Computed values

crystal, space group, case, method, remark, result
Cs3FI2, P-3m1, -, r2SCAN meta-GGA, -, enthalpy of formation -2.15 eV/atom
SrIn4, I4/mmm, on the lattice of KIn4, optB88-vdW, -, computed VBM–CBM gap 0.00 eV
CrAu3, Pm-3m, -, GGA-PBEsol, -, electronic density of states near the Fermi level (within about 0.4 eV) 0.503 states/eV per atom; DOS spin polarization near E_F 18.57 %; highest Γ-point phonon frequency of the simulation cell 189.1 1/cm; largest on-site spin moment 3.839 μ_B
CaMgSe2, R-3m, -, PET-OMat-S+D3(BJ) (machine-learned potential), without LO-TO splitting, maximum zone-center phonon frequency (no LO-TO splitting) 294 1/cm